a-InGaZnO4 cooled at a rate of 3 × 10¹² K/s, In atom (neighbours O at 2.05, 2.08, 2.16, 2.19 and 2.29 Å; nearest metal In at 3.14 Å; 4.93 Å from the defect) at an O vacancy (charge +1; the missing O was bonded to 1 In, 1 Ga and 2 Zn; nearest metals Ga at 1.8 Å, Zn at 1.9 Å, In at 2.5 Å, Zn at 2.8 Å and Ga at 3.6 Å) | r²SCAN (remark: a learned potential made the glass; it may ionize in a larger cell; this form is never the stable one in HSE06) | atomic s spin population ρ_s in the PAW sphere: 0.006 electrons | p-orbital spin population in the atom's PAW sphere: 0.003 electrons | on-site d spin population (PAW sphere): 0.000 electrons